Simulation summary

PBEsol predicts that CuZr (space group Cm) has a shortest distance between copper and a neighbouring atom of 2.517 Å.